FeLa2LiO6 (No. 148) | HSE06 hybrid DFT | largest atomic magnetic moment: 2.61 μ_B | saturation magnetization: 0.00 T | energy advantage of parallel spin alignment over the best alternative arrangement: -9 meV per magnetic atom
Hf3NZr (No. 12) | r2SCAN meta-GGA | B_0: 135 GPa
(010)-oriented AgGa2ITe3 surface (No. 8) | r2SCAN meta-GGA | ionisation energy: 5.14 eV
SnSr2 (No. 62) | HSE06 hybrid DFT | theoretical smallest valence-to-conduction band separation at the same k-point: 0.59 eV | theoretical band gap with SOC: 0.56 eV
Cd3SSe2 (No. 9) | r2SCAN+rVV10 | magnetization M: 0.00 Bohr magnetons per atom
Ga4O8V (No. 12) | PBEsol+DMFT at 600 K | magnetic-ion contribution to the states at the poorer edge of the DMFT gap (0 if there is no gap or a wide band sets it): 84 %
AgGaO8S2 (No. 12) | HSE06 hybrid DFT | theoretical E_gap: 5.06 eV
(112)-oriented DyNi4Th surface (No. 47) | r2SCAN meta-GGA | surface energy σ: 1.53 J m-2
TlSe-type InS2Tl | r2SCAN+rVV10 | magnetization M: 0.00 Bohr magnetons per atom
monoclinic CoGeO3 | r2SCAN meta-GGA | modulus of elasticity in shear: 57 GPa | tensile modulus: 150 GPa
NiO4Sb (No. 109) | r2SCAN meta-GGA | volume: 10.5 Å³ per atom
CdBeGe2N4 (I-4) | r2SCAN meta-GGA | modulus of elasticity in shear: 99 GPa | tensile modulus: 251 GPa
As2CaO6 (No. 162) | GW (G0W0 from r2SCAN) | theoretical E_gap: 6.66 eV
Ca2MgO3 (No. 164) | diffusion Monte Carlo on cohesion (with LDA's fixed nodes, against r2SCAN) | diffusion Monte Carlo correction to the cohesive energy: -0.18 eV per atom
Zr6PtSb2 (P-62m) | PBEsol+DMFT at 600 K with a fixed double counting, paramagnetic | paramagnetic DMFT band gap: 0.0 eV | effective mass enhancement from dynamical mean-field theory: 1.00 | linear specific-heat coefficient γ (DMFT, per f.u.): 15.5 mJ/(mol K²) | instantaneous local moment from dynamical mean-field theory: 1.039 μ_B | long-time μ_loc (DMFT): 0.00 μ_B
(131)-oriented GeSiTh3 surface (No. 65) | r2SCAN meta-GGA | surface energy σ: 1.31 J m-2
BeHg3S4 (No. 121) | HSE06 hybrid DFT | theoretical smallest valence-to-conduction band separation at the same k-point: 1.38 eV | theoretical band gap with SOC: 1.37 eV
FeGe4Sm2 (No. 38), double counting: fixed, bands: pbesol, kelvin: 600 | PBEsol+DMFT at 600 K with a fixed double counting (remark: 4f levels left out) | magnetic-ion contribution to the states at the poorer edge of the DMFT gap (0 if there is no gap or a wide band sets it): 0.00 %
Ruddlesden-Popper Sr2TiO4 (I4/mmm) | AFQMC on cohesion (with the RPA's size correction) | auxiliary-field QMC cohesive energy E_coh: 5.985 eV per atom | relative correlation contribution to the cohesive energy: 37 %
CaMo2O4 (No. 227) | r2SCAN+U | net magnetic moment per magnetic atom with unconstrained spin directions: 0.00 μ_B
Co3Ge2Zn2 (No. 166) | r2SCAN meta-GGA (remark: the magnetic order is undecided) | largest atomic magnetic moment: 0.48 μ_B | saturation magnetization: 0.07 T | abs(P(E_F)): 16 % | energy advantage of parallel spin alignment over the best alternative arrangement: -1.9 meV per magnetic atom
(110)-oriented CrMnSi2 surface (No. 4) | r2SCAN meta-GGA | surface energy σ: 2.00 J m-2
O5Te2 (No. 4) | r2SCAN meta-GGA | formation energy per atom: -1.00 eV per atom
Y12Co6Te (Im-3) | r2SCAN meta-GGA | magnetization M: 0.10 Bohr magnetons per atom